Calculated properties

Task: estimate the DFT (PBE) result for the TiVO4(0 1 0) surface (No. 65) (slab thickness = 13.2 Å).
Answer: density of states within about 0.2 eV of the Fermi energy 0.371 states/eV per atom, near-EF spin polarization 99.99 % and largest atomic spin magnetic moment 1.073 μB

Q: What does DFT-LDA give for CaFe2PAs (No. 107)?
A: The density of states within about 0.2 eV of the Fermi energy is 0.462 states/eV per atom.